{"compound": "Tm-Mg-Au compound TmMgAu", "space_group": "No. 189", "method": "r2SCAN", "remark": "4f moments left out", "magnetic moment [μB per atom]": 0.00}
{"compound": "CuScSnS3", "space_group": "Pnma", "method": "r2SCAN+rVV10", "magnetic moment [μB per atom]": 0.00}
{"compound": "Sr3Bi2Te2S4", "space_group": "R-3m", "method": "vdW-DF-cx", "magnetic moment [μB per atom]": 0.00}
{"compound": "HoIrSi (holmium iridium silicide)", "space_group": "No. 62", "method": "r2SCAN", "remark": "4f moments left out", "magnetic moment [μB per atom]": 0.00}